hydrolysis of the Ge–Si bond in the SiGe cluster model Ge(GeH₃)(SiH₃)(OH)-SiH₃ by H2O in aqueous solution, in pure water, 3 extra waters treated explicitly, direct reaction without adduct formation, not the most favorable pathway found by ωB97M-V/SMD//B3LYP-D4 (remark: this method missed its lab check; rough, as a constrained structure stands in for a saddle; ωB97M-V's barriers for Ge and SiGe are far above those from measured etch rates) => largest free energy barrier at 25 °C measured from the reactants or any preceding minimum 169.7 kJ/mol
the aqueous cleavage of the Si-N bond of SiH(NH2)2-NHSiH3 (a cluster model of hydrogen-rich nitride or polysilazane) by OH⁻, 3 further explicit waters, etchant at 1 mol/L, associative path by DLPNO-CCSD(T)/CBS//B3LYP-D4 plus ωB97M-V/SMD solvation (remark: this method missed its lab check; ωB97M-V's Si-N barriers are far below those from measured etch rates) => largest free energy barrier at 25 °C measured from the reactants or any preceding minimum 58.9 kJ/mol, log10 of the per-bond transition state theory rate in s⁻¹ at 25 °C in 1 M etchant 2.5